| crystal | system | functional | remark | one-third of the trace of the ¹H hyperfine tensor [MHz] | A_min(¹H) (hyperfine principal value of smallest magnitude) [MHz] | principal ¹H hyperfine coupling constant of intermediate magnitude [MHz] | principal hyperfine parameter Aii of ¹H (largest in magnitude) [MHz] |
|---|---|---|---|---|---|---|---|
| amorphous InGaZnO4 | H atom (neighbours Zn at 1.98 Å (which has 4 O); nearest O at 2.37 and 2.39 Å) with the most spin in its sphere at interstitial H (charge 0; as H on metal; nearest metals Zn at 2.0 Å, Ga at 2.3 Å, Ga at 2.5 Å, Zn at 2.6 Å and Zn at 2.7 Å) | r2SCAN meta-GGA | a learned potential made the glass; the structure isn't a minimum in HSE06; this form is never the stable one in HSE06 | 1131 | 1129 | 1132 | 1133 |